{"compound": "Ra2YPtO6", "space_group": "Fm-3m", "method": "HSE06", "sizes of the largest moments within atomic spheres (Pt) [μB]": 0.43}
{"compound": "Mg3Fe3O8", "space_group": "R-3m", "method": "HSE06", "sizes of the largest moments within atomic spheres (Fe) [μB]": 3.95, "sizes of the largest moments within atomic spheres (O) [μB]": 0.22}